DFT results

DFT (r2SCAN) predicts that a N_i center in NiSi (Pnma, orthorhombic) (lowest-energy site, N coordinated by 2 Si and 3 Ni) has a lowest of the three local vibrational mode energies of N (host atoms fixed) of 64 meV, a N LVM energy (middle of 3 modes, fixed host) of 67 meV and a highest of the three localised-mode energies of nitrogen (frozen host) of 92 meV. DFT (r2SCAN) predicts that N hopping between interstitial positions in Cu (Fm-3m, cubic) (highest saddle point along the three-dimensional migration path, N with 4 Cu in its first coordination shell) has a lower vibrational energy ħω of N perpendicular to the migration path (host atoms fixed) of 72 meV and an upper local-mode energy ħω_⊥ of nitrogen transverse to the path (frozen host) of 72 meV.